Computed values

GaAu4Ca5 [#123] / r2SCAN meta-GGA / absorptive part of the interband relative permittivity at 3 eV 6.0 / absorptive part of the interband relative permittivity at 5 eV 5.1
GaNi2LaSi [#129] / r2SCAN meta-GGA / absorptive part of the interband relative permittivity at 0.5 eV 87 / absorptive part of the interband relative permittivity at 0.75 eV 39 / absorptive part of the interband relative permittivity at 1 eV 20 / absorptive part of the interband relative permittivity at 1.25 eV 17 / absorptive part of the interband relative permittivity at 1.5 eV 16 / absorptive part of the interband relative permittivity at 2 eV 14
Ni8MgSc3 [#160] / r2SCAN meta-GGA / absorptive part of the interband relative permittivity at 3 eV 12 / absorptive part of the interband relative permittivity at 5 eV 8.2
LaAlGe (lanthanum aluminum germanide) [#194] / r2SCAN meta-GGA / absorptive part of the interband relative permittivity at 0.5 eV 65 / absorptive part of the interband relative permittivity at 0.75 eV 40 / absorptive part of the interband relative permittivity at 1 eV 30 / absorptive part of the interband relative permittivity at 1.25 eV 28 / absorptive part of the interband relative permittivity at 1.5 eV 30 / absorptive part of the interband relative permittivity at 2 eV 12